DFT results

Formula	System	Method	Remark	Energy of the initial state with respect to the neutral dangling bond plus free NH3 [eV]	Apparent reaction barrier measured from the isolated neutral dangling bond and gaseous NH3 [eV]	Relative energy of the final state (zero: separated neutral dangling bond and NH3 gas molecule) [eV]
near-interface Ga dangling bond with three As back-bonds at Al2O3/In0.5Ga0.5As(110)	1.2 Å into the In0.5Ga0.5As from interface 1, the upper (110) face of In0.5Ga0.5As against Al2O3, total charge 0, reaction: Ga• + NH3 → Ga-NH2 + H	HSE06	one path at one site in one model; the dangling bond's spin starts on another atom; the released atom ends up bonded, not free; not checked against measurements	0.15	1.30	-0.52